Q: What does r²SCAN give for ZnAg (R-3m) (on the lattice of AuAg)?
A: The mean NN distance is 2.900 Å and the mean bond length between the Zn site and its 12 nearest neighbours is 2.908 Å.

Task: estimate the r²SCAN result for MgCdZnO3 (P3m1) (-1.5% biaxial strain in the (0001) plane, other dimensions held).
Answer: mean NN distance 1.981 Å, shortest Cd–neighbor distance in the first coordination shell 2.153 Å and longest Cd–X distance (X = first-shell neighbor) 2.181 Å

Task: estimate the r²SCAN result for RuPt (P4/mmm) (+6.75% shear strain between [100] and [001]).
Answer: mean NN distance 2.669 Å, shortest Pt–neighbor distance in the first coordination shell 2.669 Å and longest Pt–X distance (X = first-shell neighbor) 2.800 Å

Q: What does r²SCAN+rVV10 give for Pb2TeBr2 (R-3m) (on the lattice of Pb2SeBr2)?
A: The mean NN distance is 3.048 Å and the mean bond length between the Te site and its 6 nearest neighbours is 3.193 Å.

Task: estimate the HSE result for ZrSi2C3 (Imm2) (-3.6% biaxial strain in the (100) plane, other dimensions held).
Answer: mean NN distance 1.875 Å, shortest Zr–neighbor distance in the first coordination shell 2.110 Å and longest Zr–X distance (X = first-shell neighbor) 2.154 Å

Q: What does r²SCAN give for MgSc2Se4 (I-42m) (on the lattice of MgAl2Se4)?
A: The mean NN distance is 2.516 Å and the mean bond length between the Sc site and its 4 nearest neighbours is 2.519 Å.

Task: estimate the r²SCAN result for V2ZnCu (P4mm) (on the lattice of V2AuCu).
Answer: mean NN distance 2.552 Å and mean bond length between the Zn site and its 14 nearest neighbours 2.817 Å

Q: What does r²SCAN give for Sr2ScAlO6 (Fm-3m) (on the lattice of Sr2TiAlO6)?
A: The mean NN distance is 2.030 Å and the mean bond length between the Sc site and its 6 nearest neighbours is 2.023 Å.

Task: estimate the r²SCAN result for B2 PdIn (+2% biaxial strain in the (111) plane, other dimensions held).
Answer: mean NN distance 2.829 Å, shortest Pd–neighbor distance in the first coordination shell 2.829 Å and longest Pd–X distance (X = first-shell neighbor) 2.879 Å

Q: What does r²SCAN give for Co4Ga3Ge (P4/mmm) (+1% uniaxial strain along [110], other dimensions held)?
A: The mean NN distance is 2.459 Å, the shortest Ga–neighbor distance in the first coordination shell is 2.463 Å and the longest Ga–X distance (X = first-shell neighbor) is 2.540 Å.

Q: What does r²SCAN give for HgO (P63mc) (on the lattice of CdO)?
A: The mean NN distance is 2.170 Å and the mean bond length between the Hg site and its 4 nearest neighbours is 2.203 Å.

Q: What does r²SCAN give for In5Sb3S3 (Pmm2) (on the lattice of In5Sb3Se3)?
A: The mean NN distance is 2.592 Å and the mean radius of the first coordination shell around the sulfur site is 2.542 Å.